Compound  Space group  System  Functional  Remark  Substitution energy [eV]
ordered PtGe0.25Si0.75  Pm  Sb incorporated on the Si sublattice (Sb_Si) (site 3 of 3), 1/12 substitution  PBE  -  1.2
SnSi5C6  P3m1  P substituting for Si (site 1 of 5), 1 in 15  PBE  -  1.8
ZrSn2S4Se2  P3m1  Hf incorporated on the Zr sublattice (Hf_Zr), 1/4 substitution  PBE+D3(BJ)  -  0.0
SnSi7  P-4m2  Al substituting for Si (site 3 of 4), 1 in 28  PBE  -  0.6
ordered Hf0.25Zr0.75N  P-6m2  B incorporated on the N sublattice (B_N) (next to 3 Hf and 3 Zr), 1/16 substitution  PBE  doubtful  2.8
SnPtS4  P3m1  Bi incorporated on the Pt sublattice (Bi_Pt), 1/4 substitution  LDA  doubtful: it includes the strain energy of another functional's geometry  1.3
Sn2CGe  Pmn21  N incorporated on the C sublattice (N_C), 1/8 substitution  PBEsol  -  -0.8
SnSi2Ge3  P3m1  B incorporated on the Si sublattice (B_Si) (site 2 of 2), 1/8 substitution  LDA  -  0.9
Ga4P3As  Amm2  Zn substituting for Ga (next to 2 As and 2 P), 1 in 16  PBEsol  -  0.8
IrPt  Pmmn  Co incorporated on the Pt sublattice (Co_Pt), 1/16 substitution  PBEsol  -  -0.1
MgCuAs  P4/nmm  Se incorporated on the As sublattice (Se_As), 1/8 substitution  PET-MAD-S 1.6 (machine-learned potential)  -  -0.3
Ga2AlN2As  P3m1  Si incorporated on the N sublattice (Si_N) (next to 4 Ga), 1/8 substitution  PBE+D3(BJ)  doubtful: it includes the strain energy of another functional's geometry  1.7
sphalerite-type CdSe  -  As incorporated on the Se sublattice (As_Se), 1/16 substitution  PBEsol+D3  doubtful: it includes the strain energy of another functional's geometry  2.1
ordered Mg0.25Zn0.75O  P3m1  Y incorporated on the Mg sublattice (Y_Mg), 1/4 substitution  LDA  doubtful: it includes the strain energy of another functional's geometry  -0.8
ordered BiTe0.5Se0.5  P3m1  I incorporated on the Se sublattice (I_Se) (site 1 of 3), 1/9 substitution  PBE+D3(BJ)  doubtful  0.3
stannite-type Cu2ZnSnS4  -  Ga incorporated on the Zn sublattice (Ga_Zn), 1/4 substitution  LDA  doubtful: it includes the strain energy of another functional's geometry  0.6